| crystal | symmetry | system | functional | remark | result |
|---|---|---|---|---|---|
| (100)-oriented CdHg2Se2Te surface | Cmc21, #36 | 19.8 Å film | r2SCAN+D3(BJ)-ATM | - | calculated band gap 0.65 eV |
| (010)-oriented TiRh surface | Cmcm, #63 | 9.3 Å film | HSE06 | - | work function 4.18 eV |
| AuAgSn2 | P21/m | (001) surface, 14.1 Å film | PET-MAD-S 1.6 (machine-learned potential) | - | surface energy 0.50 J/m² |
| Si4CGe3 | I-42m | B substituting for C, 1 in 8 | r2SCAN+D3(BJ) | doubtful: it includes the strain energy of another functional's geometry | substitution energy 0.05 eV |
| SrNiCuGa | R3m, #160 | barium substituting for strontium, 1 in 8 | HSE12 | - | density of states within about 0.4 eV of the Fermi level 0.377 states/eV per atom |
| AgC4N3 | Ima2, #46 | nanosheet, 1 layer | HISS | - | electron affinity 1.58 eV |
| (110)-oriented TiCoNiZn surface | F-43m, #216 | 10.2 Å film | SevenNet-l3i5 (machine-learned potential) | - | surface energy 1.49 J/m² |
| (100)-oriented CaTiF6 surface | C2/m, #12 | 8.2 Å film | HSEsol | - | electron affinity 4.15 eV |
| (100)-oriented Ti4Fe surface | I4/m, #87 | 14.1 Å film | r2SCAN | - | work function 3.76 eV |
| InSb3S6 | Cmc21, #36 | nanosheet, 2 layers | TASK | - | ionization energy 6.10 eV |
| Ga8TeSe5S2 | Pm | Ge substituting for Ga (site 1 of 8), 1 in 32 | HSE06+D3(BJ) | - | calculated widest gap near the Fermi level 1.347 eV; calculated gap between filled and empty levels 0.000 eV |
| (11-20)-oriented Ti2AgAl3 surface | P3m1, #156 | 4.4 Å film | r2SCAN | - | density of states within about 0.2 eV of the Fermi level 0.836 states/eV per atom |